- zinc-blende GaP (F-43m), N on P's site next to interstitial H, in its lowest form at each charge: DD-r2SCAN (remark: not checked against measurements) P$_{min}$ (q = -1, E$_F$ at VBM), lowest principal value of the elastic dipole tensor P$_{ij}$ (P > 0 for expansion) -11.7 eV, P$_2$ (principal elastic dipole components ordered P$_1$ ≤ P$_2$ ≤ P$_3$, positive = expansive), q = -1, E$_F$ = E$_{VBM}$ -10.1 eV, elastic dipole tensor, max. principal value (q = -1, E$_F$ at VBM, > 0 for expansion) -9.7 eV